At the ωB97M-V/SMD//B3LYP-D4 with no outer waters level, aqueous [Sb(C2O4)(OH)4]⁻ (octahedral, singlet, ligand bound by 2 carboxyl O; ligand, in any protonation state: oxalate) shows a Wiberg bond order of the Sb–O(carboxyl) bond of 0.40, a smallest Sb–O(hydroxide) Wiberg bond index (WBI) of 0.62 and a greatest Wiberg bond index from Sb to a hydroxido ligand of 0.63.